Simulation summary

At the HSE06 level, Ge6Hf2Ta in C222 shows a ΔHf of -0.4 eV/atom.
According to AM05, BaPb3S4 in Cmmm has a ΔHf of -1.0 eV/atom.
At the HSE06 level, KNaZnCdSbAs in P3m1 (remark: doubtful: it includes the strain energy of another functional's geometry) shows a ΔHf of -0.4 eV/atom.
According to r2SCAN+rVV10, Ba2Sc2O5 in C2/m (remark: doubtful: it includes the strain energy of another functional's geometry) has a ΔHf of -3.5 eV/atom.
According to PET-MAD-S 1.6 (machine-learned potential), Nb2Pt3 in Immm has a ΔHf of -0.7 eV/atom.
At the HSE06 level, Cu2Ge in Fm-3m (remark: doubtful: it includes the strain energy of another functional's geometry) shows a ΔHf of 0.2 eV/atom.
At the r2SCAN-L level, zinc-blende ZnSe in F-43m (started as R3m) shows a ΔHf of -0.8 eV/atom. As measured, ZnSe (F-43m) has a formation enthalpy of -163 kJ/mol (298 K).
According to LDA, Ba2PbSrTe4 in P2/m (remark: doubtful: it includes the strain energy of another functional's geometry) has a ΔHf of -1.4 eV/atom.